When Ti3NiSi4 (Pm) (+2% biaxial strain in the (001) plane) is calculated with PET-MAD-S 1.6 (machine-learned potential), the volume is 14.2 Å³/atom.